DFT results

Formula, Symmetry, System, Theory, Remark, Result, experimental value
HfGeO4, P-4m2, -, PBEsol, doubtful, theoretical E_gap 0.99 eV, -
HSnPO3, -, "nanosheet, uniaxial strain ε_yy = +1.5%, y in-plane and ⊥ shortest lattice vector", r2SCAN, -, theoretical direct band gap 4.665 eV, -
monoclinic YScGa2O6, "P21/c, no. 14", -, MACE-MPA-0 (machine-learned potential), -, V/N 12.2 Å³/atom, -
B2 FeRh, Pm-3m, -, WC, -, Θ_D (elastic) 415.9 K, -
HoOs2Sn2, I4/mmm, -, PBEsol, -, lattice constant a 4.400 Å; c-axis lattice parameter 10.89 Å; crystal density 12.33 g/cm^3; ⟨d_NN⟩ 2.746 Å, -
trigonal In3GaAl2N6, "P3m1, no. 156", -, PBE, -, V/N 13.5 Å³/atom, -
YScInN3, I4mm, +4.5% biaxial strain in the (110) plane, LDA, -, theoretical E_gap 0.40 eV, -
monoclinic Ta2Nb2V3N7, "C2/m, no. 12", -1.2% equibiaxial strain in (001), r2SCAN, -, longest center-to-vertex distance in the N coordination polyhedron 2.262 Å; (001) out-of-plane strain 1.265 %, -
rhombohedral V2O3, "R-3m, no. 166", -0.8% equibiaxial strain in (0001), PET-MAD-S 1.6 (machine-learned potential), -, energy relative to the unstrained structure 2.494 meV per atom; average in-plane stress (σ_xx + σ_yy)/2 (tensile > 0) -2.650 GPa, -
cubic Li3Bi, "Fm-3m, no. 225", -, SevenNet-0 (machine-learned potential), -, Voigt–Reuss–Hill shear modulus 8.09 GPa; aggregate Young's modulus Y (VRH) 22.23 GPa; elastic stiffness constant C11 33.42 GPa; elastic stiffness constant C12 27.33 GPa; elastic stiffness constant C44 15.20 GPa; Poisson's ratio (Hill) 0.374, -
cubic CdS, "F-43m, no. 216", -, PBEsol+D3, -, theoretical E_gap 0.95 eV, "band gap 2.42 eV (sphalerite, 298 K)"
tetragonal MoSiC2, "P-4m2, no. 115", -, PBE, -, formation energy per atom 0.40 eV per atom, -